Simulation summary

## hydroxylated α-Al₂O₃(0001) with 15.3 bridging OH/nm², reaction O-H* + O-BCl2* → (O)2BCl* + HCl (later ligand exchange; following O-H* + BCl3 → O-BCl2* + HCl; the grafted B is bonded to one O of the surface), 1.37 nm² cell
r2SCAN+rVV10 results
length of the newly formed B-O bond in the product: 1.34 angstrom

## amorphous InGaZnO₄ with 6.9 OH/nm², reaction O-BCl2* + H2O → O-BCl(OH)* + HCl (co-reactant's ligand exchange; following O-H* + BCl3 → O-BCl2* + HCl; the grafted B is bonded to one O and one OH of the surface), 1.16 nm² cell
r2SCAN+rVV10 results
remark: one patch of a glass that a learned potential made
length of the newly formed B-O bond in the product: 1.40 angstrom